Simulation summary

W in #229, (110) facet, 13.4 Å film by RPBE -> DOS within ~0.2 eV of EF 0.606 states/eV per atom
Cu3Se2 in #113, (100) facet, 12.5 Å film by vdW-DF-C09 -> DOS within ~0.2 eV of EF 0.694 states/eV per atom